Formula, System, Functional, Remark, Result
silicon (100)-(2×1) with a single chlorine on each dimer atom, "etch step (*Ge)2SiCl2 → the surface without it + SiCl2(g) (SiCl2 leaving; once the site has reacted with 1 Cl2; Ge in place of three of the site's Si neighbours), 1.18 nm² supercell", r2SCAN+rVV10, this method missed its lab check on barriers; includes the strain of a crowded layer; the saddle may be that of another motion, reaction barrier 1.11 eV; reverse reaction barrier with the products still adsorbed 0.04 eV; overall activation barrier including product desorption (maximum energy increase from any state to a subsequent one) 1.33 eV
OH-terminated amorphous SiO2 (4.1 OH nm⁻²), "reaction O-H* + AlMe3 → O-AlMe2* + CH4 (first ligand exchange), cell area 1.45 nm²", r2SCAN+rVV10, this method missed its lab check on barriers; one patch of a glass that a learned potential made, barrier height ΔE‡ referenced to the adsorbed reactant state 0.22 eV; transition-state energy relative to the separated reactants -0.94 eV; E(TS) − E(adsorbed products) 1.61 eV